At the vdW-DF-C09 level, AlNiPt2 (P4/mmm) (remark: doubtful: it includes the strain energy of another functional's geometry) shows a ΔE_mix vs. P4/mmm NiPt and P4/mmm AlPt of -165.0 meV per atom.